Computed values

formula & symmetry & case & method & result \\
\hline
CdInF3 & P4/nmm & - & r²SCAN+rVV10 & rigidity modulus 26 GPa; Young's modulus E 68 GPa \\
ordered Ba0.25Sr0.75BeF4 & P1, triclinic & - & r2SCAN meta-GGA & rigidity modulus 29 GPa; Young's modulus E 75 GPa \\
Al6HgAg6O13 & R-3, rhombohedral & - & r2SCAN meta-GGA & formation energy from the elements -2.0 eV/atom \\
Al4Ni5Sb2 & P-3m1, trigonal & (0001)-oriented surface, without spin polarization & r2SCAN meta-GGA & WF 4.5 eV \\
Ru3WTi3 & R-3, rhombohedral & - & r2SCAN meta-GGA & formation energy from the elements -0.6 eV/atom \\
PtHf8As4Te8 & R-3m & - & r2SCAN meta-GGA & volume 25 Å3/atom \\
BeReLaB3 & Pbam, orthorhombic & (0 1 0)-oriented surface & r2SCAN meta-GGA & E_surf 2.0 J/m2 \\
ordered Na0.5Li0.5Hf0.5Zr1.5N3 & P3112, trigonal & - & DFT (PBEsol) & theoretical smallest direct band-gap energy E_g,dir 0.91 eV \\